[DFT (PBEsol)] rhombohedral RbLaSeTe [R3m, No. 160] (remark: without LO-TO splitting): top optical phonon = 153 cm⁻¹
[MACE-MPA-0 (machine-learned potential)] monoclinic NiPt₅Cu₄Ga₂ [C2/m, No. 12] (remark: without LO-TO splitting): top optical phonon = 217 cm⁻¹